SOGGA11-X run on YSc3O8 (Cm) finished: computed min. direct gap = 7.854 eV
DD-RSH-CAM run on KPtO6I (P312) finished: computed bandgap = 5.85 eV
PBE0 run on Ba4CaTe5 (I4/mmm) (remark: without LO-TO splitting) finished: highest optical phonon frequency at Γ = 165 1/cm
MS2 run on Ga2BP3 (P3m1), -2.25% biaxial strain in the (0001) plane finished: E(ε) − E(0) = 12.90 meV atom⁻¹, mean in-plane normal stress in the tension-positive convention = -5.339 GPa
r²SCAN run on MgZrFe4 (F-43m) finished: a-axis lattice constant = 7.015 Å, D_calc = 6.520 g/cm³, average nearest-neighbour interatomic distance = 2.612 Å
PBEsol+DMFT run on W3VSi4 (Pmmm) finished: largest paramagnetic-state d-shell local moment at long times = 0.296 μB, maximum short-time (τ = 0) d-shell moment = 1.834 μB, mass enhancement m*/m = 1.112
PET-OMAD-S (machine-learned potential) run on YLuNbAsO8 (I-4m2) finished: lowest Γ-point phonon frequency excluding acoustic modes (imaginary reported as negative) = 82.32 1/cm
r²SCAN run on RbHgAlF6 (P312) (remark: without LO-TO splitting) finished: highest optical phonon frequency at Γ = 561 1/cm
HSE run on In5AlP4As2 (P3m1), +2.4% biaxial strain in the (0001) plane finished: computed bandgap = 1.14 eV
DFT-LDA run on Ge4AsP3Se4 (P1) (remark: doubtful: it includes the strain energy of another functional's geometry) finished: ΔH_f = -0.05 eV/atom
HSE12 run on Zr2S (P63/mmc) finished: average DOS within approximately ±0.2 eV of the Fermi level = 0.283 states/eV per atom
GGA-PBEsol run on CaCu2Sn (P4/mmm), on the lattice of CaPd2Sn finished: ρ_0λ within the basal plane = 10.99 10⁻¹⁶ Ω m², ρ_0λ along c = 6.182 10⁻¹⁶ Ω m²
r²SCAN run on RbCsSc2Se4 (P-6m2) finished: directionally averaged hole effective mass (harmonic mean) = 0.504 mₑ
r²SCAN run on gold (Au), +3% uniaxial strain along [110] finished: room-temperature resistivity = 3.0 micro-ohm cm; vs lab value: unstrained Au (Fm-3m): resistivity 2.3 μΩ cm (298 K)
PBEsol+DMFT run on half-Heusler TiPtSn finished: largest paramagnetic-state d-shell local moment at long times = 0.000 μB, maximum short-time (τ = 0) d-shell moment = 1.601 μB
HSE run on NbMoNiAl (F-43m) (remark: without LO-TO splitting) finished: highest optical phonon frequency at Γ = 301 1/cm
HSE run on CaLu2AlO (P4/mmm) (remark: without LO-TO splitting) finished: highest optical phonon frequency at Γ = 414 1/cm
GGA-PBEsol run on 3R delafossite YCuO2, +3% shear strain between [11-20] and [1-100] finished: computed bandgap = 2.55 eV; vs lab value: unstrained YCuO2 (phase not stated): optical gap 3.5 eV
GFN1-xTB (tight binding) run on GeSi8C (R3m), on the lattice of SnSi8C (remark: doubtful: so small a gap may close between the k-points) finished: computed bandgap = 0.02 eV
SevenNet-0 (machine-learned potential) run on Ag3Al2GaSe6 (C2) finished: volume = 25.5 Å³ per atom
HSE run on AgCu3 (Cmmm) finished: average DOS within approximately ±0.2 eV of the Fermi level = 0.239 states/eV per atom, average Fermi velocity = 13.30 10⁵ m/s
GGA-PBEsol run on barium azide (BaN6) (P21/m) finished: volume = 15.8 Å³ per atom
vdW-DF3-opt2 run on Pb2TeCl2 (R-3m) finished: directionally averaged hole effective mass (harmonic mean) = 1.050 mₑ, Hill-averaged shear modulus G_H = 11.55 GPa, aggregate Young's modulus Y (VRH) = 29.76 GPa, elastic constant C11 = 52.13 GPa, elastic constant C12 = 16.92 GPa
GGA-PBEsol run on CaIr2BP (I4mm) finished: ρ_0λ within the basal plane = 18.56 10⁻¹⁶ Ω m², ρ_0λ along c = 13.04 10⁻¹⁶ Ω m², polycrystalline Poisson's ratio ν (Hill average) = 0.157, polycrystalline longitudinal sound velocity = 4.764 km s⁻¹, polycrystalline transverse sound velocity = 3.039 km s⁻¹, Debye temperature (elastic) = 408.3 K
DFT-LDA run on Ti3S5Se (R3) finished: average DOS within approximately ±0.2 eV of the Fermi level = 0.252 states/eV per atom
r²SCAN+SOC run on CsKBr2 (R-3m) finished: volume = 42.1 Å³ per atom
vdW-DF3-opt2 run on TlHF2 (R-3m) finished: directionally averaged hole effective mass (harmonic mean) = 3.201 mₑ, elastic constant C11 = 27.67 GPa, elastic constant C12 = 20.98 GPa, elastic constant C13 = 22.54 GPa, elastic constant C33 = 34.21 GPa
GGA-PBEsol run on PdPt2Cu (P4/mmm) (remark: doubtful) finished: average DOS within approximately ±0.4 eV of the Fermi level = 0.939 states/eV per atom, ΔH_mix relative to Pd3Cu (Pm-3m) and Pt3Cu (Pm-3m) = -1.367 meV atom⁻¹
GGA-PBEsol run on VRuIr6 (P4/mmm) finished: compression modulus = 365 GPa
r²SCAN run on Ge2SnSi5 (Cm) finished: computed bandgap = 0.22 eV
r²SCAN run on Rb3TlSi2Se6 (P1) finished: ΔH_f = -1.01 eV/atom
HSE run on Ca2LaBiO6 (R-3) finished: ΔH_f = -2.39 eV/atom